{"compound": "BiH3", "space_group": "Ama2, No. 40", "method": "DFT (LDA)", "remark": "doubtful: it relaxed to a cell whose proportions differ from the given one's by over 8%", "mean atomic volume [Å³ per atom]": 15.7}
{"compound": "Be2Ge2P3As", "space_group": "C2", "method": "DFT (LDA)", "me* [mₑ]": 0.32}